Computed values

Within rev-vdW-DF2, an As_{Ge} center (site 3 of 3) in CGeSi₂ in P1 (1 in 6) (remark: doubtful: it includes the strain energy of another functional's geometry) is found to have a substitution energy of 0.1 eV.

Within GGA-PBEsol, an In_{Si} center (next to 4 Si) in ordered Sn₀.₂₅Si₀.₇₅ in P6̄m2 (1 in 24) (remark: doubtful: it includes the strain energy of another functional's geometry) is found to have a substitution energy of 0.5 eV.

Within PBE+D3(BJ), a P_{Te} center in ordered GaTe₀.₅Se₀.₅ in P6̄m2 (1 in 8) is found to have a substitution energy of 0.7 eV.

A W_{Nb} center in NbSi₄Ti in F222 (1 in 6) was studied in PET-OMat-S (machine-learned potential), where its substitution energy equals 0.6 eV.

A Sb_{Ge} center (site 3 of 3) in Ge₆Si₅Sn in P31m (1 in 18) was studied in GGA-PBEsol (remark: doubtful: it includes the strain energy of another functional's geometry), where its substitution energy equals 0.8 eV.

Within PBE+D3(BJ), a Ge_{Si} center in quartz (O₂Si) in P3₂21 (1 in 9) (remark: doubtful: it includes the strain energy of another functional's geometry) is found to have a substitution energy of 3.7 eV.

Within vdW-DF2, an As_{Se} center (site 2 of 3) in ordered HfSe₁.₅Te₀.₅ in P3m1 (1 in 12) (remark: doubtful: it includes the strain energy of another functional's geometry) is found to have a substitution energy of 2.0 eV.

Cr substituting for Fe in FeNi2 in I4/mmm (1 in 9) was studied in GGA-PBE (remark: doubtful), where its substitution energy equals 0.2 eV.

A Sb_{Si} center (site 3 of 3) in ordered Sn₀.₂₅Ge₀.₁₂₅Si₀.₆₂₅ in Cmm2 (1 in 20) was studied in GGA-PBE (remark: doubtful: it includes the strain energy of another functional's geometry), where its substitution energy equals 0.7 eV.

Within MACE-MPA-0 (machine-learned potential), a S_{N} center (site 1 of 5) in CHfN₅Zr₅ in P3m1 (1 in 15) is found to have a substitution energy of 1.6 eV.

A N_{O} center (next to 3 Mg and 3 Zn) in Mg₂O₃Zn in P3̄m1 (under +3% of biaxial strain in the (0001) plane ({111} on the underlying cubic axes), 1 in 12) was studied in r²SCAN (remark: doubtful: it includes the strain energy of another functional's geometry), where its substitution energy equals 5.3 eV.

Bi substituting for Se in 1T-HfSe2 in P-3m1 (1 in 18) was studied in vdW-DF-C09 (remark: doubtful: it includes the strain energy of another functional's geometry), where its substitution energy equals 2.8 eV.

Within LAK, a Cd_{Al} center in AlScSe₃ in P3m1 (1 in 7) (remark: doubtful: it includes the strain energy of another functional's geometry) is found to have a substitution energy of 0.9 eV.

Within optB88-vdW, a Bi_{Se} center in 1T-PtSe₂ (1 in 18) (remark: doubtful: it includes the strain energy of another functional's geometry) is found to have a substitution energy of 0.2 eV.

Bi substituting for Ti in rock-salt TiN in Fm-3m (1 in 16) was studied in DFT-LDA (remark: doubtful: it includes the strain energy of another functional's geometry), where its substitution energy equals 9.9 eV.

A N_{C} center in C₂FTi₃ in P4̄m2 (1 in 8) was studied in PET-OMat-S (machine-learned potential), where its substitution energy equals -2.1 eV.